Computed values

HfO2 (space group Pca21), H interstitial defect complexed with a H interstitial defect, charge 0, C1 symmetry
functional: DFT-r2SCAN
hydrogen–hydrogen bond distance in the defect centre: 0.743 angstrom
total spin magnetic moment: 0 Bohr magnetons